We ran HSE on silicon dangling bond with two Si neighbors and one O neighbor, near the interface of a HfO$_2$/SiO$_2$ bilayer on Si(001) (0.5 Å into the Si from interface 4, the lower (001) face of Si against SiO2, total charge +1, reaction: Si-H → bare Si + H on a nearby anion) (remark: one path at one site in one model; the products have a lower arrangement; this method missed its lab check) and found that its energy of the final state relative to the neutral passivated site alone and a hole at the valence edge of Si is 2.03 eV.